{"formula": "MgPt2Si2", "sg": "C2/m", "case": "(100) surface, 9.9 Å film", "xc": "DFT (PBEsol)", "work function φ [eV]": 4.18}
{"formula": "rhombohedral Sn4CdHg3Se8", "sg": "#160", "xc": "HSE06+D3", "mixing enthalpy with respect to R3m SnHgSe2 and R3m SnCdSe2 [meV per atom]": 0.674}
{"formula": "orthorhombic Ir3CoSi2", "sg": "#26", "case": "(110) surface, 6.9 Å film", "xc": "HSEsol", "electronic density of states near the Fermi level (within about 0.2 eV) [states/eV per atom]": 0.335, "spin polarisation near the Fermi level [%]": 1.06, "maximum site-projected spin moment [Bohr magnetons]": 2.099}
{"formula": "hexagonal Au3Ag3Al2", "sg": "#189", "case": "(10-10) surface, 12.5 Å film", "xc": "DFT (PBEsol)", "surface energy [J m⁻²]": 1.24}
{"formula": "triclinic Sr5PtAg2", "sg": "#2", "case": "Pd-for-Pt substitution (Pd_{Pt}), 1 in 4", "xc": "DFT (r2SCAN)", "electronic density of states near the Fermi level (within about 0.4 eV) [states/eV per atom]": 0.581}
{"formula": "chalcopyrite copper gallium ditelluride", "sg": "#122", "case": "Ge-for-Cu substitution (Ge_{Cu}), 1 in 16", "xc": "DFT (LDA)", "remark": "doubtful: it includes the strain energy of another functional's geometry", "substitution energy E_sub [eV]": 1.94}
{"formula": "tetragonal Ba3VO5", "sg": "#140", "case": "neutral Ba vacancy (Vac_{Ba}) (10-fold site), 36-atom cell", "xc": "hybrid DFT (HSE06)", "average nearest-neighbor outward relaxation at the defect site [Å]": 0.260, "displacement d_max of the most displaced host atom [Å]": 0.345}
{"formula": "tetragonal LaFeSi3", "sg": "#107", "case": "(100) surface, 6.2 Å film", "xc": "HISS", "remark": "doubtful: the cells may be in different spin or electronic states, so their differences needn't come from the stated change", "work function φ [eV]": 3.62}
{"formula": "β-plumbic oxide", "case": "(001) surface, 3.4 Å film", "xc": "DFT (r2SCAN)", "electron affinity [eV]": 6.70}
{"formula": "tetragonal La2AgGa2", "sg": "#127", "case": "(100) surface, 10.6 Å film", "xc": "DFT (PBEsol)", "electronic density of states near the Fermi level (within about 0.2 eV) [states/eV per atom]": 0.924}
{"formula": "tetragonal Mg3Zr4", "sg": "#139", "xc": "EAM (force field)", "remark": "without LO-TO splitting", "highest optical phonon frequency at Γ [1/cm]": 293}
{"formula": "rhombohedral Pb2STe", "sg": "#160", "case": "(11-20) surface, 6.4 Å film", "xc": "hybrid DFT (HSE06)", "theoretical band gap E_g [eV]": 1.73}